First-principles data

When Pr4O4(AsO4)Br (space group P42/m) is calculated with r2SCAN shifted to the HSE06 gap, the RI (long-wavelength limit) is 1.93, the high-frequency dielectric constant is 3.74, the 589 nm refractive index is 1.97, the zero-frequency electronic birefringence Δn(0) is 0.038, the optical birefringence at 589 nm is 0.041 and the reciprocal dispersive power is 41.

When Cs2PrSmSe4 (space group P2/m) is calculated with r2SCAN+rVV10 shifted to the HSE06 gap, the RI (long-wavelength limit) is 2.29, the high-frequency dielectric constant is 5.25, the 589 nm refractive index is 2.45, the zero-frequency electronic birefringence Δn(0) is 0.092, the optical birefringence at 589 nm is 0.132 and the threshold energy for direct absorption of 1 per micrometer is 3.06 eV.

When rhombohedral ErOF is calculated with r2SCAN shifted to the HSE06 gap, the RI (long-wavelength limit) is 1.77, the high-frequency dielectric constant is 3.12, the 589 nm refractive index is 1.78, the zero-frequency electronic birefringence Δn(0) is 0.024, the optical birefringence at 589 nm is 0.025 and the reciprocal dispersive power is 65.

We ran r2SCAN shifted to the HSE06 gap on Y3GeO5(OH)3 (space group P2_1/m) and found that its RI (long-wavelength limit) is 1.83, its high-frequency dielectric constant is 3.37, its 589 nm refractive index is 1.86, its zero-frequency electronic birefringence Δn(0) is 0.014, its optical birefringence at 589 nm is 0.014 and its reciprocal dispersive power is 55.

We ran r2SCAN shifted to the HSE06 gap+SOC on AcTeF (space group P-6m2) and found that its RI (long-wavelength limit) is 2.45, its high-frequency dielectric constant is 6.02, its 589 nm refractive index is 2.62, its zero-frequency electronic birefringence Δn(0) is 0.163, its optical birefringence at 589 nm is 0.195 and its threshold energy for direct absorption of 1 per micrometer is 1.70 eV.

We ran r2SCAN+rVV10 shifted to the HSE06 gap on WMo3S8 (space group P-6m2) and found that its RI (long-wavelength limit) is 3.43, its high-frequency dielectric constant is 11.7, its 589 nm refractive index is 4.35, its zero-frequency electronic birefringence Δn(0) is 0.777, its optical birefringence at 589 nm is 1.745 and its threshold energy for direct absorption of 1 per micrometer is 2.08 eV.

When Sr2GeAsN (space group P21/m) is calculated with r2SCAN shifted to the HSE06 gap, the RI (long-wavelength limit) is 3.10, the high-frequency dielectric constant is 9.62, the 589 nm refractive index is 3.73, the zero-frequency electronic birefringence Δn(0) is 0.664, the optical birefringence at 589 nm is 1.105 and the threshold energy for direct absorption of 1 per micrometer is 1.22 eV.

We ran r2SCAN shifted to the HSE06 gap on ScGaO3 (space group P63cm) and found that its RI (long-wavelength limit) is 1.96, its high-frequency dielectric constant is 3.85, its 589 nm refractive index is 2.00, its zero-frequency electronic birefringence Δn(0) is 0.022, its optical birefringence at 589 nm is 0.021 and its reciprocal dispersive power is 40.

When Na2Mn3Cl8 (space group R-3m) is calculated with r2SCAN+U shifted to the HSE06 gap, the RI (long-wavelength limit) is 1.70, the high-frequency dielectric constant is 2.90, the 589 nm refractive index is 1.73, the zero-frequency electronic birefringence Δn(0) is 0.015, the optical birefringence at 589 nm is 0.016 and the reciprocal dispersive power is 42.

When KNaLaCl5 (space group C2/c) is calculated with r2SCAN+rVV10 shifted to the HSE06 gap, the RI (long-wavelength limit) is 1.61, the high-frequency dielectric constant is 2.59, the 589 nm refractive index is 1.63, the zero-frequency electronic birefringence Δn(0) is 0.028, the optical birefringence at 589 nm is 0.030 and the reciprocal dispersive power is 42.

When Tl3Pr2DyTe6 (space group C2/m) is calculated with r2SCAN+rVV10 shifted to the HSE06 gap, the RI (long-wavelength limit) is 3.01, the high-frequency dielectric constant is 9.07, the 589 nm refractive index is 3.59, the zero-frequency electronic birefringence Δn(0) is 0.021, the optical birefringence at 589 nm is 0.023 and the threshold energy for direct absorption of 1 per micrometer is 2.16 eV.

When Ca2AtBr3 (space group R-3m) is calculated with r2SCAN+rVV10 shifted to the HSE06 gap, the RI (long-wavelength limit) is 1.84, the high-frequency dielectric constant is 3.39, the 589 nm refractive index is 1.89, the zero-frequency electronic birefringence Δn(0) is 0.010, the optical birefringence at 589 nm is 0.009 and the reciprocal dispersive power is 28.

When AgCu4(PO4)3 (space group C2/c) is calculated with r2SCAN shifted to the HSE06 gap, the RI (long-wavelength limit) is 1.89, the high-frequency dielectric constant is 3.57, the 589 nm refractive index is 1.96, the zero-frequency electronic birefringence Δn(0) is 0.245, the optical birefringence at 589 nm is 0.309 and the reciprocal dispersive power is 13.

When Cs2PbZr3O8 (space group R3m) is calculated with r2SCAN shifted to the HSE06 gap, the RI (long-wavelength limit) is 1.94, the high-frequency dielectric constant is 3.77, the 589 nm refractive index is 1.99, the zero-frequency electronic birefringence Δn(0) is 0.121, the optical birefringence at 589 nm is 0.131 and the reciprocal dispersive power is 28.

When C10H22Cl4N2Pt (space group P2_1/c) is calculated with r2SCAN+rVV10 shifted to the HSE06 gap, the RI (long-wavelength limit) is 1.74, the high-frequency dielectric constant is 3.01, the 589 nm refractive index is 1.76, the zero-frequency electronic birefringence Δn(0) is 0.075, the optical birefringence at 589 nm is 0.083 and the reciprocal dispersive power is 43.

We ran r2SCAN shifted to the HSE06 gap on NaCa4F10 (space group C2/m) and found that its RI (long-wavelength limit) is 1.57, its high-frequency dielectric constant is 2.46, its 589 nm refractive index is 1.68, its zero-frequency electronic birefringence Δn(0) is 0.374, its optical birefringence at 589 nm is 0.625 and its threshold energy for direct absorption of 1 per micrometer is 2.89 eV.

We ran r2SCAN+rVV10 shifted to the HSE06 gap on Tl3YAc2S6 (space group C2/m) and found that its RI (long-wavelength limit) is 2.50, its high-frequency dielectric constant is 6.27, its 589 nm refractive index is 2.68, its zero-frequency electronic birefringence Δn(0) is 0.025, its optical birefringence at 589 nm is 0.038 and its threshold energy for direct absorption of 1 per micrometer is 3.22 eV.

We ran r2SCAN shifted to the HSE06 gap on Bi2RuO6 (space group C2/m) and found that its RI (long-wavelength limit) is 3.23, its high-frequency dielectric constant is 10.5, its zero-frequency electronic birefringence Δn(0) is 0.910, its optical birefringence at 589 nm is 0.433, its threshold energy for direct absorption of 1 per micrometer is 1.43 eV and its calculated energy difference ΔE (absorption onset minus band gap) is 0.06 eV.

When Na3Y3NpSe8 (space group R-3m) is calculated with r2SCAN+rVV10 shifted to the HSE06 gap, the RI (long-wavelength limit) is 2.35, the high-frequency dielectric constant is 5.50, the 589 nm refractive index is 2.51, the zero-frequency electronic birefringence Δn(0) is 0.176, the optical birefringence at 589 nm is 0.246 and the threshold energy for direct absorption of 1 per micrometer is 2.56 eV.

When Sr6Bi3Sb (space group P2_1/c) is calculated with r2SCAN+rVV10 shifted to the HSE06 gap, the RI (long-wavelength limit) is 2.99, the high-frequency dielectric constant is 8.96, the 589 nm refractive index is 3.66, the zero-frequency electronic birefringence Δn(0) is 0.070, the optical birefringence at 589 nm is 0.444 and the threshold energy for direct absorption of 1 per micrometer is 1.05 eV.

When SrAc2HfO6 (space group R3) is calculated with r2SCAN shifted to the HSE06 gap, the RI (long-wavelength limit) is 1.97, the high-frequency dielectric constant is 3.87, the 589 nm refractive index is 2.00, the zero-frequency electronic birefringence Δn(0) is 0.024, the optical birefringence at 589 nm is 0.025 and the reciprocal dispersive power is 42.

When Tl2Hg2PdCl8 (space group C2/m) is calculated with r2SCAN+rVV10 shifted to the HSE06 gap, the RI (long-wavelength limit) is 2.03, the high-frequency dielectric constant is 4.12, the 589 nm refractive index is 2.09, the zero-frequency electronic birefringence Δn(0) is 0.213, the optical birefringence at 589 nm is 0.237 and the reciprocal dispersive power is 23.

We ran r2SCAN+rVV10 shifted to the HSE06 gap on RbNpSn2Br8 (space group P2/m) and found that its RI (long-wavelength limit) is 2.00, its high-frequency dielectric constant is 4.00, its 589 nm refractive index is 2.09, its zero-frequency electronic birefringence Δn(0) is 0.072, its optical birefringence at 589 nm is 0.094 and its reciprocal dispersive power is 13.

We ran r2SCAN shifted to the HSE06 gap on KTlCrO4 (space group Cmcm) and found that its RI (long-wavelength limit) is 2.07, its high-frequency dielectric constant is 4.29, its 589 nm refractive index is 2.21, its zero-frequency electronic birefringence Δn(0) is 0.052, its optical birefringence at 589 nm is 0.098 and its reciprocal dispersive power is 8.2.